crystal & symmetry & functional & density of states within about 0.4 eV of the Fermi level [states/eV per atom] \\
\hline
Zr4NiGe & I422 & TM & 1.127 \\